Computed values

* Li(NH₃)Br (space group Pmn2₁, no. 31): r²SCAN+rVV10 average volume per atom 13.9 Å^3/atom
* NiMo2O6 (space group Pbcn): HSE06 average volume per atom 10.8 Å^3/atom
* thulium niobium oxide Tm₄Nb₂O₁₁ (space group P-1, no. 2): PBE average volume per atom 12.7 Å^3/atom
* delafossite LuAgO₂ (space group R-3m, no. 166): r²SCAN average volume per atom 15.6 Å^3/atom